Computed values

triclinic vanadium(III) bromide [#2]; r2SCAN+U+rVV10; isochoric specific heat at 298 K: 0.326 J/(g K)
orthorhombic Ag₂HgSiS₄ [#31]; r2SCAN; isochoric specific heat at 298 K: 0.313 J/(g K)
Co(NH3)2Cl2 [C2/m]; r2SCAN+U+rVV10; isochoric specific heat at 298 K: 0.912 J/(g K)
triclinic MnVF₆ [#2]; r2SCAN+U; isochoric specific heat at 298 K: 0.759 J/(g K)
monoclinic CuZn(OH)₃Cl [#11]; r2SCAN+rVV10; isochoric specific heat at 298 K: 0.668 J/(g K)
monoclinic LaAlSe₂ [#6]; r2SCAN; isochoric specific heat at 298 K: 0.292 J/(g K)
cubic KNa₂Sb [#225]; r2SCAN+rVV10; isochoric specific heat at 298 K: 0.469 J/(g K)
CsBr3 [Pnma]; r2SCAN+rVV10; isochoric specific heat at 298 K: 0.263 J/(g K)
HoScO3 [Pnma]; r2SCAN; isochoric specific heat at 298 K: 0.380 J/(g K)
orthorhombic MgZn₂O₃ [#44]; r2SCAN; isochoric specific heat at 298 K: 0.569 J/(g K)
monoclinic BaMnSiSe₄ [#11]; r2SCAN+rVV10; isochoric specific heat at 298 K: 0.304 J/(g K)
Mg14NiCoO16 [Pmmm]; r2SCAN+U; isochoric specific heat at 298 K: 0.832 J/(g K)